Simulation summary

## Pt4Si3Ge (Pm)
MS-B86bl results
near-Fermi-level density of states (DOS, window half-width ≈ 0.2 eV): 0.224 states/eV per atom

## Mg2Zn2S3Te (Amm2), uniaxial strain ∥ [010]: -3.6%, transverse dimensions constant
HSE06 results
computed E_g (direct): 2.131 eV
strain energy: 9.925 meV/atom
σ_uniaxial (tensile > 0): -3.823 GPa

## Sc3C2 (P-3m1), at a pressure of 5 GPa
HSE06 results
remark: without LO-TO splitting
highest-frequency Γ mode without LO–TO splitting: 648 cm⁻¹

## Ag3Ga (Pm-3m)
PET-OMat-S (machine-learned potential) results
volume per atom: 17.5 A^3/atom